Calculated properties

Within LAK, the Li_{Ag} defect (next to 2 Ag and 10 Pt) in Pt₅Ag₃ (Cmmm) (x_Li = 16.7%) is found to have a density of electronic states g(E) within roughly 0.4 eV on either side of the Fermi level of 0.731 states/eV per atom. Within vdW-DF-cx, the Ag_{Ni} defect (12-fold site) in Ni₅InP (P4/mmm) (1 of 20 replaced) is found to have a density of electronic states g(E) within roughly 0.4 eV on either side of the Fermi level of 0.420 states/eV per atom. Within SG4, the Y_{Mo} defect in MoP₂ (Cmc2₁) (1 of 12 replaced) is found to have a density of electronic states g(E) within roughly 0.4 eV on either side of the Fermi level of 0.261 states/eV per atom. The La_{Au}× defect in La₃Rh₇Au₂ (C2/m) (periodic cell with 36 atoms) was studied in HSE06, where its density of electronic states g(E) within roughly 0.4 eV on either side of the Fermi level equals 0.466 states/eV per atom. The Ni_{Si} defect (site 2 of 2) in YSi₃ (I4/mmm) (1 of 24 replaced) was studied in r2SCAN, where its density of electronic states g(E) within roughly 0.4 eV on either side of the Fermi level equals 0.335 states/eV per atom. Within LDA, the Pb_{Ga} defect in ScIrGa (Pnma) (1 of 8 replaced) is found to have a density of electronic states g(E) within roughly 0.4 eV on either side of the Fermi level of 0.536 states/eV per atom. The Hf_{Ti} defect in TiV₅ (C2/m) (1 of 4 replaced) was studied in r2SCAN+D3(BJ)-ATM, where its density of electronic states g(E) within roughly 0.4 eV on either side of the Fermi level equals 1.488 states/eV per atom. The Vac_{Rh}× defect in TiRhAl₅ (P4/mmm) (periodic cell with 28 atoms) was studied in PBEsol, where its density of electronic states g(E) within roughly 0.4 eV on either side of the Fermi level equals 0.444 states/eV per atom. Within r2SCAN+rVV10, the Vac_{Pt}× defect (next to 1 Mn and 11 Pt) in MnPt₈ (I4/mmm) (periodic cell with 27 atoms) is found to have a density of electronic states g(E) within roughly 0.4 eV on either side of the Fermi level of 1.079 states/eV per atom, a spin polarization near EF of 16.70 % and a maximum atom-resolved spin moment of 4.154 μ_B. Within PBEsol, the O_{N} defect (next to 3 Nb and 3 Zr) in Zr₂TaNb₃N₆ (Pm) (1 of 12 replaced) (remark: doubtful: it relaxed to a cell whose proportions differ from the given one's by over 8%) is found to have a density of electronic states g(E) within roughly 0.4 eV on either side of the Fermi level of 0.317 states/eV per atom. Within r2SCAN+D3(BJ), the Vac_{Sn}× defect in Hf₂ZrSn₂Se₁₀ (P1̄) (periodic cell with 30 atoms) is found to have a density of electronic states g(E) within roughly 0.4 eV on either side of the Fermi level of 0.404 states/eV per atom. Within PBEsol, the S_{O} defect (next to 1 Co) in Sr₄TiCoO₈ (Cmmm) (1 of 16 replaced) is found to have a density of electronic states g(E) within roughly 0.4 eV on either side of the Fermi level of 0.353 states/eV per atom, a spin polarization near EF of -62.29 %, a total spin moment ms of the cell of 2 μ_B and a maximum atom-resolved spin moment of 0.714 μ_B. Si substituting for Ge (next to 4 Ni, 1 Pd and 4 Pt) in PdPtNi2Ge2 (P4mm) (1 in 8) was studied in HSE06, where its density of electronic states g(E) within roughly 0.4 eV on either side of the Fermi level equals 0.147 states/eV per atom. The Hf_{Ti} defect in TiNiAl₅ (R3m) (1 of 4 replaced) was studied in TM, where its density of electronic states g(E) within roughly 0.4 eV on either side of the Fermi level equals 0.516 states/eV per atom. The Vac_{As}× defect (site 1 of 2) in Y₄As₃Te (P6₃/mmc) (periodic cell with 48 atoms) was studied in r2SCAN-L, where its density of electronic states g(E) within roughly 0.4 eV on either side of the Fermi level equals 0.320 states/eV per atom. Within optB86b-vdW, the Te_{As} defect (next to 3 Sb) in BiSbAs₂ (R3m) (1 of 14 replaced) is found to have a density of electronic states g(E) within roughly 0.4 eV on either side of the Fermi level of 0.279 states/eV per atom. NbVIr₂ (P4/mmm) was studied in PBEsol, where its density of electronic states g(E) within roughly 0.4 eV on either side of the Fermi level equals 0.984 states/eV per atom and its energy of mixing ΔE_mix (reference states: NbIr and VIr, both in space group P4/mmm) equals 12.74 meV/atom. Within r2SCAN, the Nb_{Sc} defect (8-fold site) in Sc₃Zn₂In (P4/mmm) (1 of 12 replaced) is found to have a density of electronic states g(E) within roughly 0.4 eV on either side of the Fermi level of 0.631 states/eV per atom. Within r2SCAN+SOC, the Ta_{Ca} defect in Sr₂CaAu₂ (P4/mbm) (1 of 6 replaced) is found to have a density of electronic states g(E) within roughly 0.4 eV on either side of the Fermi level of 0.650 states/eV per atom. LaAg₃Al₂ (P6/mmm) was studied in PBEsol, where its density of electronic states g(E) within roughly 0.4 eV on either side of the Fermi level equals 0.569 states/eV per atom. The Vac_{Zr}× defect in ZrMo₂ Laves phase (periodic cell with 24 atoms) was studied in WC, where its density of electronic states g(E) within roughly 0.4 eV on either side of the Fermi level equals 0.872 states/eV per atom. Within PBEsol, Ti substituting for Ta (site 3 of 3) in HfTa3C3 (R3m) (1 in 12) is found to have a density of electronic states g(E) within roughly 0.4 eV on either side of the Fermi level of 0.432 states/eV per atom. Within r2SCAN+rVV10, a neutral H interstitial in Co8Ge (I4/mmm) (27-atom cell) is found to have a density of electronic states g(E) within roughly 0.4 eV on either side of the Fermi level of 0.805 states/eV per atom, a spin polarization near EF of -65.01 %, a total spin moment ms of the cell of 41.91 μ_B and a maximum atom-resolved spin moment of 1.894 μ_B. The Ga_{Al} defect in Nb₅Al (C2/m) (1 of 4 replaced) was studied in mBEEF, where its density of electronic states g(E) within roughly 0.4 eV on either side of the Fermi level equals 0.904 states/eV per atom.